Simulation summary

[DFT (LDA)] Cu4NiSn (C2): density of states within about 0.2 eV of the Fermi level = 0.391 states/eV per atom
[DFT-PBEsol] CeFe2Al3 (P6/mmm) (remark: not the ground state): bulk modulus = 95 GPa
[DFT-PBEsol] RuRhPtAl (F-43m), on the lattice of RuCoPtAl: mean distance to the nearest neighbour = 2.585 Å, mean distance from the Rh site to its 8 nearest neighbours = 2.585 Å
[DFT-PBEsol] In2GaPBi2 (I-4m2): bulk modulus = 45 GPa
[HISS] Fe3C2 (Cmcm) (remark: doubtful: it relaxed to a cell whose proportions differ from the given one's by over 8%): volume = 9.6 Å³ per atom
[DFT (LDA)] Cs3MnCl5 (I4/mcm): net moment = 0.56 μB per atom
[vdW-DF] Rb2CdSi (Cmcm) (remark: doubtful: it includes the strain energy of another functional's geometry): energy of formation = -0.15 eV per atom
[PET-OMat-S (machine-learned potential)] Hf3AlP (Cmcm): bulk modulus = 120 GPa
[DFT-PBEsol] TaWN2 (P-6m2), biaxial ε_∥ = -3.6%, (0001) plane: volume = 9.8 Å³ per atom
[HSE06+D3] Xe (Im-3m), at a pressure of 3 GPa: volume = 46.1 Å³ per atom
[SevenNet-0 (machine-learned potential)] Ca4Mn3Zn (Pmm2) (remark: doubtful: it relaxed to a cell whose proportions differ from the given one's by over 8%): energy of formation = 0.33 eV per atom
[SevenNet-l3i5 (machine-learned potential)] Cs2YScS4 (P-3m1): energy of formation = -1.76 eV per atom
[DFT (LDA)] TlPbGeO3F (P-6m2), at 10 GPa: calculated band gap = 1.45 eV
[PET-OMAD-S (machine-learned potential)] CdIn2SnAs3P (P1): shear modulus (Hill average) = 25.81 GPa, Young's modulus (Hill average) = 66.86 GPa, highest zone-centre vibration of the computed cell = 318.3 cm⁻¹, energy relative to the Cm order with 67% unlike pairs = 6.979 meV/atom, Poisson's ratio (Hill average) = 0.295, longitudinal speed of sound in a polycrystal = 4.046 km/s
[DFT-r2SCAN] ordered In0.8Ga0.2P (I-4): transverse speed of sound in a polycrystal = 2.864 km/s, elastic Debye temperature = 326.7 K
[DFT-HSE06] InAl4NAs4 (Imm2), cell parameters taken from GaAl4NAs4: calculated smallest direct gap = 1.169 eV